Formula  Space group  Theory  Bulk modulus [GPa]  experiment
YMg2CSb  P4/mmm  PET-OMAD-S (machine-learned potential)  79  -
ordered MoSi1.5Ge0.5  Amm2  PET-OMAD-S (machine-learned potential)  194  -
Zn2CaBaGe2  P-6m2  MACE-MPA-0 (machine-learned potential)  44  -
Na3CuBr4  P-43m  PBE  18  -
Ga3NPAs  P3m1  SevenNet-l3i5 (machine-learned potential)  76  -
fcc Al  -  LDA  85  bulk modulus 70 GPa (approximate)
In3BP4  P-43m  GFN1-xTB (tight binding)  79  -
CdI2-type SnSe2  -  PBE+D3(BJ)  34  -
Pt6Mo2W  C2/m  EAM (force field)  203  -
In3I2Br  P-6m2  LDA  20  -
NiPtCo2  P4/mmm  RPBE  196  -
Mg2ZnSe2Te  Immm  PET-OMat-S (machine-learned potential)  55  -